Simulation summary

With DFT (PBEsol), we obtain for hexagonal UPtIn [#189] ((10-10) in-plane biaxial strain of +4.5%) an electronic density of states near the Fermi level (within about 0.2 eV) of 2.210 states/eV per atom, a DOS spin polarization near EF of 72.71 %, a highest spin magnetic moment among all atomic sites of 1.998 μ_B, an energy relative to the unstrained structure of 38.13 meV per atom and an average in-plane stress (tensile positive) of 5.700 GPa.